| Compound | System | Functional | Remark | Result |
|---|---|---|---|---|
| the reaction SiH3N(CH3)2* → SiH2N(CH3)2* + H* on Si/Ti-terminated Ti5Si3(0001) | - | harmonic transition-state theory on rev-vdW-DF2 | this method missed its lab check on barriers; the program warned about an electronic state; it probably has a faster way to split | log10(kf/s⁻¹) at 200 °C 10.2; log10(kf/s⁻¹) at 300 °C 10.7; log10(kf/s⁻¹) at 400 °C 11.1; log10 of the reverse rate coefficient in s⁻¹ per surface site at 300 °C, for unit coverages of the reacting species -0.2; common logarithm of the reaction probability per molecule striking the surface from the gas at 300 °C 0.0 |
| the reaction CH3CHCHC(CH3)O* → CH3CCHC(CH3)O* + H* on Co/Si-terminated CoSi2(110) | - | harmonic transition-state theory on optB88-vdW//rev-vdW-DF2 | the same calculation in rev-vdW-DF2 missed its lab check on barriers | log10(kf/s⁻¹) at 200 °C 4.1; log10(kf/s⁻¹) at 300 °C 5.8; log10(kf/s⁻¹) at 400 °C 6.9; log10 of the reverse rate coefficient in s⁻¹ per surface site at 300 °C, for unit coverages of the reacting species 6.6; common logarithm of the reaction probability per molecule striking the surface from the gas at 300 °C 0.0 |
| decomposition of chemisorbed or physisorbed Hf(NH3)F3 to surface-bound Hf(NH3)F2 and F on Hf/N-terminated HfN(100) | - | harmonic transition-state theory on optB88-vdW//rev-vdW-DF2 | the same calculation in rev-vdW-DF2 missed its lab check on barriers | log10(kf/s⁻¹) at 200 °C 4.5; log10(kf/s⁻¹) at 300 °C 5.8; log10(kf/s⁻¹) at 400 °C 6.7; log10 of the reverse rate coefficient in s⁻¹ per surface site at 300 °C, for unit coverages of the reacting species 5.1 |
| the reaction Ir(cyclo[CCH2CH2CHCHCH2CH2CH])(MeCp)* → Ir(MeCp)* + cyclo[CCH2CH2CHCHCH2CH2CH]* on Ir(111) | - | harmonic transition-state theory on optB88-vdW//rev-vdW-DF2 | the same calculation in rev-vdW-DF2 missed its lab check on barriers; an adsorbate's ring lies on the surface, and has nearly left its metal; only an estimate, as no saddle converged | log10(kf/s⁻¹) at 200 °C -3.8; log10(kf/s⁻¹) at 300 °C -0.7; log10(kf/s⁻¹) at 400 °C 1.6 |
| bond cleavage in adsorbed SiIOH yielding SiOH* + I* on the Mo/Si termination of tetragonal MoSi2(110) | - | harmonic transition-state theory on optB88-vdW//rev-vdW-DF2 | the same calculation in rev-vdW-DF2 missed its lab check on barriers; the saddle has no imaginary mode on a rigid slab | log10(kf/s⁻¹) at 200 °C 12.4; log10(kf/s⁻¹) at 300 °C 12.4; log10(kf/s⁻¹) at 400 °C 12.4; log10 of the reverse rate coefficient in s⁻¹ per surface site at 300 °C, for unit coverages of the reacting species 10.7 |
| CoCl2* dissociation to CoCl* and Cl* on the Co/Si-terminated CoSi(100) surface at a preadsorbed CH3 coverage of 6.8 nm⁻² | supercell area of 1.17 nm² | harmonic transition-state theory on optB88-vdW//rev-vdW-DF2 | the same calculation in rev-vdW-DF2 missed its lab check on clean surfaces' barriers; the layer rearranges into a higher form than its reference, and a lower one may exist; the barrier may be too high, as the path starts above the reactants' lowest state | log10(kf/s⁻¹) at 200 °C 5.8; log10(kf/s⁻¹) at 300 °C 7.2; log10(kf/s⁻¹) at 400 °C 8.1; log10 of the reverse rate coefficient in s⁻¹ per surface site at 300 °C, for unit coverages of the reacting species 5.9 |
| HCOOH(ad) → COOH(ad) + H(ad) on Cp/Ru(10-15) (Cp precoverage 1.8 × 10¹⁴ cm⁻²) | supercell area of 1.69 nm² | harmonic transition-state theory on optB88-vdW//rev-vdW-DF2 | the same calculation in rev-vdW-DF2 missed its lab check on clean surfaces' barriers; no saddle, as the path falls straight to the products | log10(kf/s⁻¹) at 200 °C 13.0; log10(kf/s⁻¹) at 300 °C 13.0; log10(kf/s⁻¹) at 400 °C 13.0; log10 of the reverse rate coefficient in s⁻¹ per surface site at 300 °C, for unit coverages of the reacting species 5.5 |
| AlF2I_ads → AlF2_ads + I_ads on aluminum-terminated Ni2Al3(10-11) | - | harmonic transition-state theory on optB88-vdW//rev-vdW-DF2 | the same calculation in rev-vdW-DF2 missed its lab check on barriers | log10(kf/s⁻¹) at 200 °C 9.9; log10(kf/s⁻¹) at 300 °C 10.4; log10(kf/s⁻¹) at 400 °C 10.8; log10 of the reverse rate coefficient in s⁻¹ per surface site at 300 °C, for unit coverages of the reacting species 10.5; common logarithm of the reaction probability per molecule striking the surface from the gas at 300 °C 0.0 |
| SiH3Cl* dissociation to SiH2Cl* + H* on the (100) face of Ni-terminated δ-Ni2Si, axes chosen so that b < a < c, carrying 13.4 Si per nm² | supercell area of 1.05 nm² | harmonic transition-state theory on optB88-vdW//rev-vdW-DF2 | the same calculation in rev-vdW-DF2 missed its lab check on clean surfaces' barriers; the surface itself rearranges | log10(kf/s⁻¹) at 200 °C 5.2; log10(kf/s⁻¹) at 300 °C 6.3; log10(kf/s⁻¹) at 400 °C 7.1; log10 of the reverse rate coefficient in s⁻¹ per surface site at 300 °C, for unit coverages of the reacting species -2.9; common logarithm of the reaction probability per molecule striking the surface from the gas at 300 °C -4.8 |
| reaction Hf(N(CH3)2)3(Cp)* → Hf(cyclo[CCHCHCHCH])(N(CH3)2)3* + H* on Si-terminated HfSi(210) (axes b < c < a) | - | harmonic transition-state theory on optB88-vdW//rev-vdW-DF2 | the same calculation in rev-vdW-DF2 missed its lab check on barriers | log10(kf/s⁻¹) at 200 °C 5.7; log10(kf/s⁻¹) at 300 °C 7.0; log10(kf/s⁻¹) at 400 °C 7.8; common logarithm of the reaction probability per molecule striking the surface from the gas at 300 °C 0.0 |
| bond scission in Al(CH3)Cl* to give AlCl* and CH3* on Al-terminated Al3Ta(110) with a pre-existing C adlayer of 9.3 atoms per nm² | supercell area of 1.4 nm² | harmonic transition-state theory on RPBE//rev-vdW-DF2 | the surface itself rearranges; the layer rearranges into a higher form than its reference, and a lower one may exist; an adsorbed state may be short-lived; the layer has a lower arrangement that the search missed; the search may have missed a lower arrangement of the layer; may include a further rebuilding of the surface; only an estimate, as no saddle converged; may be too fast, as any rise to the separated fragments isn't counted | log10(kf/s⁻¹) at 200 °C 10.1; log10(kf/s⁻¹) at 300 °C 10.5; log10(kf/s⁻¹) at 400 °C 10.8 |
| reaction Ti(CH3)2Cp2* → Ti(CH2)(CH3)Cp2* + H* on Si-terminated C54-TiSi2(111) precovered with 3.9 N(CH3)2 per nm² | supercell area of 1.82 nm² | harmonic transition-state theory on RPBE//rev-vdW-DF2 | the barrier may be too high, as the path starts above the reactants' lowest state; the layer rearranges into a higher form than its reference, and a lower one may exist; the search may have missed a lower arrangement of the layer; only an estimate, as no saddle converged; may be too fast, as any rise to the separated fragments isn't counted; the reactant is unbound in this method, so this means little | log10(kf/s⁻¹) at 200 °C -30.3; log10(kf/s⁻¹) at 300 °C -23.1; log10(kf/s⁻¹) at 400 °C -18.0 |
| the reaction MoO2Br2* + Al* → MoO2Br* + AlBr* on Mo(321) precovered with 5.4 Al per nm² | 1.11 nm² cell | harmonic transition-state theory on RPBE//rev-vdW-DF2 | it may split as it lands; may be too fast, as any rise to the separated fragments isn't counted | log10 of the forward rate coefficient in s⁻¹ per surface site at 200 °C, for unit coverages of the reactants 9.7; log10 of the forward rate coefficient in s⁻¹ per surface site at 300 °C, for unit coverages of the reactants 10.2; log10 of the forward rate coefficient in s⁻¹ per surface site at 400 °C, for unit coverages of the reactants 10.6 |
| reaction AlH(Me-amd)* → Al(Me-amd)* + H* on Cu(111) | Me-amd: N,N'-dimethylacetamidinate | harmonic transition-state theory on rev-vdW-DF2 | this method missed its lab check on barriers | log10(kf/s⁻¹) at 200 °C 12.7; log10(kf/s⁻¹) at 300 °C 12.9; log10(kf/s⁻¹) at 400 °C 13.0; log10 of the reverse rate coefficient in s⁻¹ per surface site at 300 °C, for unit coverages of the reacting species 11.9 |
| elementary step SiHCl3* → SiCl3* + H* on the Si termination of Mo3Si(110) at 8.9 nm⁻² Cl precoverage | supercell area of 1.35 nm² | harmonic transition-state theory on RPBE//rev-vdW-DF2 | the layer rearranges into a higher form than its reference, and a lower one may exist; DFT didn't follow the whole path; may be too fast, as any rise to the separated fragments isn't counted; the reactant is unbound in this method, so this means little | log10(kf/s⁻¹) at 200 °C -34.2; log10(kf/s⁻¹) at 300 °C -26.2; log10(kf/s⁻¹) at 400 °C -20.6 |
| reaction AlH3(N(CH3)3)* → AlH2(N(CH3)3)* + H* on Al-terminated RuAl(100) precovered with 5.6 Cl per nm² | supercell area of 1.07 nm² | harmonic transition-state theory on RPBE//rev-vdW-DF2 | the search may have missed a lower arrangement of the layer; may be too fast, as any rise to the separated fragments isn't counted | log10(kf/s⁻¹) at 200 °C 5.4; log10(kf/s⁻¹) at 300 °C 6.7; log10(kf/s⁻¹) at 400 °C 7.6 |
| the reaction SiBr3CH3* → SiBr3* + CH3* on Si-terminated TiSi(210) (axes b < c < a) | - | harmonic transition-state theory on RPBE//rev-vdW-DF2 | only an estimate, as no saddle converged; the reactant is unbound in this method, so this means little | log10(kf/s⁻¹) at 200 °C 1.1; log10(kf/s⁻¹) at 300 °C 3.2; log10(kf/s⁻¹) at 400 °C 4.6 |
| CHNH_ads → CNH_ads + H_ads on aluminum-terminated NiAl(100) | - | harmonic transition-state theory on r2SCAN+rVV10//rev-vdW-DF2 | the same calculation in rev-vdW-DF2 missed its lab check on barriers | log10(kf/s⁻¹) at 200 °C -3.7; log10(kf/s⁻¹) at 300 °C -0.7; log10(kf/s⁻¹) at 400 °C 1.4; log10 of the reverse rate coefficient in s⁻¹ per surface site at 300 °C, for unit coverages of the reacting species 2.3 |
| reaction SiCl4* → SiCl3* + Cl* on Si-terminated IrSi(011) (axes b < a < c) precovered with 3.8 PF3 per nm² | supercell area of 1.57 nm² | harmonic transition-state theory on RPBE//rev-vdW-DF2 | may be too fast, as any rise to the separated fragments isn't counted; the reactant is unbound in this method, so this means little | log10(kf/s⁻¹) at 200 °C -13.3; log10(kf/s⁻¹) at 300 °C -8.9; log10(kf/s⁻¹) at 400 °C -5.8 |
| reaction Rh(acac)3* → Rh(acac)2* + acac* on Rh(111) precovered with 1.3 acac per nm² | 1.57 nm² cell, acac: acetylacetonate | harmonic transition-state theory on optB88-vdW//rev-vdW-DF2 | the same calculation in rev-vdW-DF2 missed its lab check on clean surfaces' barriers; DFT didn't follow the whole path; may be too fast, as any rise to the separated fragments isn't counted; further bonds break past the saddle | log10(kf/s⁻¹) at 200 °C -5.4; log10(kf/s⁻¹) at 300 °C -1.9; log10(kf/s⁻¹) at 400 °C 0.5 |
| the reaction cyclo[CH(O)CH2CH2CHCHCH2CH2CH]* → cyclo[C(O)CH2CH2CHCHCH2CH2CH]* + H* on Pt(111) | - | harmonic transition-state theory on optB88-vdW//rev-vdW-DF2 | the same calculation in rev-vdW-DF2 missed its lab check on barriers; the barrier may be far too high, as the top wasn't joined to the reactant; no saddle, as the path falls straight to the products | log10(kf/s⁻¹) at 200 °C 11.1; log10(kf/s⁻¹) at 300 °C 11.5; log10(kf/s⁻¹) at 400 °C 11.9; log10 of the reverse rate coefficient in s⁻¹ per surface site at 300 °C, for unit coverages of the reacting species 2.8 |
| reaction Sc(Me-amd)Cp2* → ScCp2* + Me-amd* on Al/Sc-terminated Al3Sc(111) precovered with 10.3 Sc per nm² | 2.03 nm² cell, Me-amd: N,N'-dimethylacetamidinate | harmonic transition-state theory on rev-vdW-DF2 | this method missed its lab check on clean surfaces' barriers; the program warned about an electronic state; an adsorbate's ring lies on the surface, and has nearly left its metal; an adsorbed state may be short-lived; it may split as it lands; the barrier may be far too high, as the path may not begin at the reactant's lowest pose; may be too fast, as any rise to the separated fragments isn't counted | log10(kf/s⁻¹) at 200 °C 1.7; log10(kf/s⁻¹) at 300 °C 3.7; log10(kf/s⁻¹) at 400 °C 5.2 |
| ZrHI3* → ZrI3* + H* step on Al-terminated D0₂₃-ZrAl3(110) | - | harmonic transition-state theory on r2SCAN+rVV10//rev-vdW-DF2 | the same calculation in rev-vdW-DF2 missed its lab check on barriers | log10(kf/s⁻¹) at 200 °C 7.4; log10(kf/s⁻¹) at 300 °C 8.5; log10(kf/s⁻¹) at 400 °C 9.2; log10 of the reverse rate coefficient in s⁻¹ per surface site at 300 °C, for unit coverages of the reacting species 12.2 |
| reaction W(C6H6)* → W(cyclo[CCHCHCHCHCH])* + H* on W(110) | - | harmonic transition-state theory on optB88-vdW//rev-vdW-DF2 | the same calculation in rev-vdW-DF2 missed its lab check on barriers; an adsorbate's ring lies on the surface, and has nearly left its metal | log10(kf/s⁻¹) at 200 °C 5.4; log10(kf/s⁻¹) at 300 °C 6.8; log10(kf/s⁻¹) at 400 °C 7.8; log10 of the reverse rate coefficient in s⁻¹ per surface site at 300 °C, for unit coverages of the reacting species 1.5 |
| the reaction Me-amd* + HCOOH* → HMe-amd* + HCOO* on Co(0001) | HMe-amd: N,N'-dimethylacetamidine, Me-amd: N,N'-dimethylacetamidinate | harmonic transition-state theory on RPBE//rev-vdW-DF2 | - | log10 of the forward rate coefficient in s⁻¹ per surface site at 200 °C, for unit coverages of the reactants 8.7; log10 of the forward rate coefficient in s⁻¹ per surface site at 300 °C, for unit coverages of the reactants 9.3; log10 of the forward rate coefficient in s⁻¹ per surface site at 400 °C, for unit coverages of the reactants 9.8; log10 of the reverse rate coefficient in s⁻¹ per surface site at 300 °C, for unit coverages of the reacting species 10.7 |
| reaction AlH(N(CH3)3)* → Al(N(CH3)3)* + H* on Al/Cu-terminated η2-CuAl(001) (axes b < c < a) | - | harmonic transition-state theory on optB88-vdW//rev-vdW-DF2 | the same calculation in rev-vdW-DF2 missed its lab check on barriers | log10(kf/s⁻¹) at 200 °C 6.5; log10(kf/s⁻¹) at 300 °C 7.7; log10(kf/s⁻¹) at 400 °C 8.6; log10 of the reverse rate coefficient in s⁻¹ per surface site at 300 °C, for unit coverages of the reacting species 8.3 |
| the reaction CH3CHC* → CH2CHC* + H* on Al/Cu-terminated θ-CuAl2(101) | - | harmonic transition-state theory on RPBE//rev-vdW-DF2 | - | log10(kf/s⁻¹) at 200 °C -1.4; log10(kf/s⁻¹) at 300 °C 1.0; log10(kf/s⁻¹) at 400 °C 2.8; log10 of the reverse rate coefficient in s⁻¹ per surface site at 300 °C, for unit coverages of the reacting species 4.7 |
| SiBr3* dissociation into SiBr2* + Br* on ScSi(010) (Sc/Si termination, c < a < b setting) | - | harmonic transition-state theory on optB88-vdW//rev-vdW-DF2 | the same calculation in rev-vdW-DF2 missed its lab check on barriers; further bonds break past the saddle | log10(kf/s⁻¹) at 200 °C 12.0; log10(kf/s⁻¹) at 300 °C 12.1; log10(kf/s⁻¹) at 400 °C 12.1; log10 of the reverse rate coefficient in s⁻¹ per surface site at 300 °C, for unit coverages of the reacting species -0.2 |
| HBr* dissociation to Br* + H* on Si-terminated tetragonal WSi2(112) at a preadsorbed Br density of 6.4 nm⁻² | supercell area of 1.24 nm² | harmonic transition-state theory on r2SCAN+rVV10//rev-vdW-DF2 | the same calculation in rev-vdW-DF2 missed its lab check on clean surfaces' barriers; the surface itself rearranges; the layer has a lower arrangement that the search missed | log10(kf/s⁻¹) at 200 °C 7.6; log10(kf/s⁻¹) at 300 °C 8.4; log10(kf/s⁻¹) at 400 °C 9.0 |
| dissociation SiH3CH3* → CH3* + SiH3* on the Si-terminated RhSi(011) surface (MnP structure, axis setting b < a < c) precovered with 12.6 Si atoms per nm² | supercell area of 1.58 nm² | harmonic transition-state theory on optB88-vdW//rev-vdW-DF2 | the same calculation in rev-vdW-DF2 missed its lab check on clean surfaces' barriers; the search may have missed a lower arrangement of the layer | log10(kf/s⁻¹) at 200 °C -6.0; log10(kf/s⁻¹) at 300 °C -3.0; log10(kf/s⁻¹) at 400 °C -0.9; log10 of the reverse rate coefficient in s⁻¹ per surface site at 300 °C, for unit coverages of the reacting species -9.2; common logarithm of the reaction probability per molecule striking the surface from the gas at 300 °C -14.4 |
| NbCl5* → NbCl4* + Cl* on NbSi2(10-12), Si-terminated, 6.5 CH3 nm⁻² precoverage | supercell area of 1.53 nm² | harmonic transition-state theory on rev-vdW-DF2 | this method missed its lab check on clean surfaces' barriers; the surface itself rearranges; includes a transfer of charge that depends on the cell, and is probably overstated; the layer rearranges into a higher form than its reference, and a lower one may exist; may include a further rebuilding of the surface; getting through the layer probably has a higher barrier; may be too fast, as any rise to the separated fragments isn't counted | log10(kf/s⁻¹) at 200 °C -1.2; log10(kf/s⁻¹) at 300 °C 0.7; log10(kf/s⁻¹) at 400 °C 2.1 |
| RhCl3* dissociation to RhCl2* and Cl* on the Al/Rh-terminated RhAl(110) surface at a preadsorbed CH3CH(CH2)CH3 coverage of 3.0 nm⁻² | supercell area of 1.01 nm² | harmonic transition-state theory on RPBE//rev-vdW-DF2 | the layer rearranges into a higher form than its reference, and a lower one may exist; an adsorbed state may be short-lived; it may split as it lands; may be too fast, as any rise to the separated fragments isn't counted | log10(kf/s⁻¹) at 200 °C 10.0; log10(kf/s⁻¹) at 300 °C 10.5; log10(kf/s⁻¹) at 400 °C 10.9 |